Calculations on the (11-20) surface of Cd3SeTe2 (P3m1) (6.7 Å film) with GGA-PBE (remark: doubtful: it includes the strain energy of another functional's geometry) yield a surface energy γ of 0.20 J m-2.
Calculations on the (11-20) facet of PbSnSSe (R3m, no. 160) (film thickness 8.5 Å) with HSE06@PBE yield a theoretical electronic band gap of 1.51 eV.